Simulation summary

## (0001) surface of β-Si$_3$N$_4$ covered by 6.0 NH$_2$ and 6.0 NH per nm², reaction N-SiHCl2* + NH2 → N-SiCl2(NH2)* + H (ligand's substitution by a radical; following N-H* + SiHCl3 → N-SiHCl2* + HCl; the grafted Si is bonded to one NH of the surface), 1.50 nm² surface cell
HSE06-D3(BJ)//r²SCAN+rVV10 results
remark: not checked against measurements
energy change on going from the separated reactants to the separated products: -0.87 eV

## fluorosilicate glass (SiOF) with 7% F (modelled as Si36F8O68), reaction Si-F + H2S → Si-SH + HF of one molecule with one Si-F bond, at one 1.58 Å bond picked as typical, with the attacked Si bonded to F at 1.58, O at 1.60, O at 1.60 and O at 1.62 Å, and the leaving F to 1 Si
r²SCAN+rVV10 results
remark: barely checked against measurements; the glass is a bond-switching model; probably about 0.2 eV too low, to judge by coupled cluster on molecules
transition-state energy relative to the gas-phase molecule and pristine glass: 1.71 eV
E$_a$ (from the molecule's lowest state next to the bond): 2.20 eV

## cubic TaN (Fm$\bar{3}$m), freestanding 2.92-nm-thick (111)-oriented thin film, 23-layer slab, Ta-terminated on both sides
RPBE on rescaled r²SCAN geometries results
remark: not checked against measurements
excess energy with respect to bulk at 0 K with metallic tantalum as the reference for surplus atoms: 0.103 eV atom⁻¹
excess energy normalised by nominal surface area (T = 0 K, extra atoms referred to tantalum metal): 2.23 J/m2

## Rh(C2H4)2Cp adsorbed on Rh(211) precovered with 7.3 CO per nm², surface cell area 1.78 nm²
RPBE//rev-vdW-DF2 results
remark: the same calculation in rev-vdW-DF2 missed its lab check on clean surfaces
formation energy (against Rh(C2H4)2Cp(g)): 2.62 eV
shift in adsorption energy vs. the clean surface (positive if weaker): 2.88 eV

## first transition state in the aqueous cleavage of the Zr-N bond of ZrF3-NH2 (a cluster model of the oxidised surface of a nitride of Zr) by HF2⁻, 3 further explicit waters, etchant at 1 mol/L, a path on which the metal first binds the new group; at this point: Zr-F forms and H transfer
B3LYP-D4/C-PCM results
Zr–N_LG distance (LG: leaving group): 2.385 angstrom
imaginary frequency (absolute value): 104 cm-1
internuclear distance of the nascent Zr–F bond: 2.853 angstrom
entering group–reaction centre–leaving group angle: 64 degrees

## a-Al$_2$O$_3$/a-InGaZnO$_4$ stack, O atom (bonded to 1 H at 0.98 Å and 2 In at 2.11 to 2.20 Å; bonded to the added H; 4.1 Å into the amorphous InGaZnO4 from the interface) at C on O's site with added H (charge +7; 2.8 Å into the amorphous InGaZnO4 from the interface) in a stack
hybrid DFT (HSE06) results
remark: one small model of the interface; includes a wider rearrangement of the stack; an unsure alignment; atoms move off their sites
ground-state O partial charge from intrinsic atomic orbitals: -0.77 e

## intermediate of the gas-phase ligand exchange Pt(CH2CHCH2)2 + SiH3N(CH3)2 → Pt(CH2CHCH2)(N(CH3)2) + SiH3CH2CHCH2, S = 0, new bonds formed and old bonds not yet broken
r²SCAN-D4//ωB97X-D3(BJ) results
remark: not checked against measurements
298 K enthalpy referenced to the isolated reactants: 40.9 kJ mol⁻¹

## MgF$_2$(110) surface, ligand transfer F* + AlCl3 → Cl* + AlFCl2, which hands Cl to a top Mg atom (originally bonded to 5 F), 1.58 nm² surface cell
r²SCAN+rVV10 results
remark: not checked against measurements
energy of the lowest-energy bound state located relative to the separated reactants: -2.74 eV

## hydroxylated rutile SnO2(110), with 4.7 terminal OH and 4.7 bridging OH per nm², reaction O-H* + O-GaEt2* → (O)2GaEt* + C2H6 (later ligand exchange; following O-H* + GaEt3 → O-GaEt2* + C2H6; the grafted Ga is bonded to one O and one OH of the surface), 1.29 nm² cell
r²SCAN+rVV10 results
remark: not checked against measurements; sensitive to the slab's thickness
reaction energy to separated products at the most favourable site found: 0.21 eV

## second transition state in the aqueous cleavage of the Si-O bond of Si(OSiH3)(OH)2-OH (a cluster model of SiO2) by HF with H3PO4, 3 further explicit waters, etchant at 1 mol/L, its parts already together, associative path; at this point: H transfer
ωB97M-V/SMD//B3LYP-D4 results
Wiberg bond order between the central Si and the leaving O: 0.58
IAO-derived charge of the silicon center: 1.92 e
leaving-oxygen IAO charge: -0.77 e

## reaction Al(CH3)3* → Al(CH3)2* + CH3* on Al/Ni-terminated NiAl(110) precovered with 2.4 dmap per nm², 1.64 nm² cell, dmap: 1-dimethylamino-2-propoxide
RPBE//rev-vdW-DF2 results
remark: the layer has a lower arrangement that the search missed; the saddle has no imaginary mode on a rigid slab; the reactant is unbound in this method, so this means little
intrinsic activation energy of the surface step, from the adsorbed reactant: 1.00 eV

## the reaction Si3H8* → SiH3SiHSiH3* + H* on Si-terminated MnP-type RhSi(011) (axes b < a < c) precovered with 10.1 F per nm², 1.58 nm² cell
harmonic transition-state theory on RPBE//rev-vdW-DF2 results
remark: the surface itself rearranges; the layer rearranges into a lower form than its reference; the layer has a lower arrangement that the search missed; counts from the reactant's rearranged layer; the top may be too high, as its layer is in a higher form than the reactant's; may include a further rebuilding of the surface; DFT didn't follow the whole path; the reactant is unbound in this method, so this means little
log10 k$_{fwd}$ (s⁻¹) at 200 °C: 8.9
log10 k$_{fwd}$ (s⁻¹) at 300 °C: 9.6
log10 k$_{fwd}$ (s⁻¹) at 400 °C: 10.1

## amorphous In-Ga-Zn oxide (In:Ga:Zn = 10:1:1), In atom (bonded to 6 O at 2.12 to 2.19 Å), defect-free, quenched sample 6
LAK on r²SCAN geometries results
remark: such values missed their lab check, which had only other elements; a learned potential made the glass
¹¹⁵In NQCC (C_Q): 86 MHz

## alpha-GaN, substitutional La on the Ga site, q = +1, S = 1/2, no electron-phonon scattering, defect density 1e20 cm⁻³, orientational average
HSE06 (partly with r²SCAN force constants) + T-matrix and Boltzmann transport results
remark: the same calculation in r2SCAN missed its lab check on dopants that give free carriers; the defect's scattering is probably a little low; leaves out scattering by the defect's spin or reorientation; rough, as its electronic state depends on the k-points
200 K lattice thermal conductivity: 96.6 W/m-K
400 K lattice thermal conductivity: 62.2 W/m-K
600 K lattice thermal conductivity: 48.0 W/m-K

## short-circuited Mo(110)/wurtzite Al$_{0.67}$Sc$_{0.33}$N(0001)/Mo(110) capacitor, 8 cation planes thick, ordered alloy with zigzag chains of the rarer cation, bcc Mo strained to fit the film, abrupt single-domain model, with 1/3 H added for each outermost cation at its top interface, polarized toward the top interface
TASK on r²SCAN+rVV10 geometries results
remark: not checked against measurements
change in electron barrier height at the top interface relative to the stoichiometric interface: -0.04 eV

## InP (F$\bar{4}$3m), ordered alloy formed by replacing 1 out of every 8 P atoms with Sb, charge-neutral In$_8$P$_7$Sb cell with F$\bar{4}$3m symmetry, sheared on the (111) plane in the [11$\bar{2}$] direction, remaining stresses relaxed to zero
DFT (r2SCAN) results
true shear stress τ at γ = 1.4%: 0.34 GPa
true shear stress τ at γ = 3.5%: 0.83 GPa
true shear stress τ at γ = 7%: 1.56 GPa
true shear stress τ at γ = 10.5%: 2.18 GPa
true shear stress τ at γ = 14%: 2.71 GPa
true shear stress τ at γ = 17.5%: 3.13 GPa

## layered hexagonal (held flat) GaN with Sr on 16.7% of the cation sites and Sn on 16.7% of the cation sites, stress-free, one quasi-random Ga32Sr8Sn8N48 cell
HSE06 on r²SCAN+rVV10 geometries results
remark: not checked against measurements
highest occupied level relative to that of the wurtzite phase, aligned at the anions: -0.14 eV
conduction band edge position relative to the wurtzite conduction band edge, aligned at the anions: -0.04 eV

## transition state for the gas-phase ligand-exchange reaction Rh(CH$_2$CHCH$_2$)(CO)$_2$ + GeH$_4$ → RhH(CO)$_2$ + GeH$_3$CH$_2$CHCH$_2$, singlet pathway, elementary step 2 of 2
ωB97X-D3(BJ) results
r(Ge–C) for the bond made in the reaction: 2.17 angstrom
Ge-C MBO (bond formed on reaction): 0.71

## adsorbed Ag monomer on ML 1T-HfS$_2$
HSE06+D3(BJ)//r²SCAN+rVV10 results
remark: the same calculation in r2SCAN+rVV10 missed its lab check on metal adatoms; the program warned about an electronic state; may depend on the cell and k-mesh
energy change on adsorbing an isolated atom on the surface (negative if bound): -1.388 eV

## Y-doped rocksalt Zn$_{0.67}$Mg$_{0.33}$O with Y on 12.5% of cation sites and charge-compensating cation vacancies on 6.25%, fully relaxed, single Zn$_{23}$Mg$_{16}$Y$_6$O$_{48}$ SQS
r²SCAN+rVV10 results
Bader charge of Zn (average): 1.31 e
Bader charge of Mg (average): 1.75 e
Bader charge of Y (average): 2.17 e
Bader charge of O (average): -1.48 e

## hydroxylated α-Al2O3(0001), with 15.3 bridging OH per nm², band of the bend of OH bonded to two Al (the 3rd highest in wavenumber of 3 such; 2 modes per cell) at the reacting site after the step O-H* + SiPh(OMe)3 → O-SiPh(OMe)2* + MeOH, 1.4 nm² cell
DFT-PBEsol results
remark: not checked against measurements; the product may have lower forms
I$_{IR}$ per cell (E ⊥ surface): 1.3 km/mol

## reaction Hf(CH3)2Cp2* → Hf(CH3)2(Cp)* + (Cp)* on Hf/N-terminated HfN(100)
rev-vdW-DF2 results
remark: the saddle is mainly another motion than the bond's breaking
hafnium-carbon distance in the activated complex (bond being broken): 2.41 angstrom
TS imaginary mode frequency with a frozen slab (absolute value): 43 cm-1
net Bader charge of the adsorbate at the transition state: -0.74 e
ZPE difference between transition state and initial state: -0.07 eV

## fully OH-covered Si-face 4H-SiC(0001) surface (one OH on each surface Si), band of the Mo-O stretch of O bonded to Mo (mixed with the bend of OH bonded to Si; one mode per cell) at the reacting site after the step O-H* + MoO2Cl2 → O-MoO2Cl* + HCl, cell area 1.0 nm²
r²SCAN+rVV10 results
remark: an idealized termination; the product may have lower forms
harmonic frequency: 976 cm-1
harmonic frequency of the deuterated isotopologue (D replacing H): 974 cm-1

## AlN (P63mc), cleavage through a sheet of C on Al sites in the (10-10) plane, wurtzite structure, 1.62 C per nm² or 1 per 4 primitive cells of the plane, neutral cell, cut between atomic planes 1.79 Å apart, with Al and N outermost on both sides
DFT (r2SCAN) results
remark: on a k-mesh that may miss the band edges
calculated band gap at a rigid opening of 0.25 Å: 1.69 eV
calculated band gap at a rigid opening of 0.41 Å: 1.22 eV
calculated band gap at a rigid opening of 0.45 Å: 1.08 eV
calculated band gap at a rigid opening of 0.65 Å: 0.81 eV
calculated band gap at a rigid opening of 0.9 Å: 1.28 eV
calculated band gap at a rigid opening of 1.4 Å: 1.50 eV